Compound & Method & Remark & Result \\
\hline
the gas-phase reaction Al(CH3CH(CH2)CH3)F2 → Al(CH3CHCH2)F2 + CH3 & RPBE//PBE0-D3(BJ) & not checked against measurements & molar reaction enthalpy at 298 K 284.4 kJ mol⁻¹ \\
the gas-phase reaction Al(OiPr)3 + HF → AlF(OiPr)2 + iPrOH & r²SCAN-D4//PBE0-D3(BJ) & not checked against measurements & enthalpy change of the reaction at 298 K -45.2 kJ mol⁻¹ \\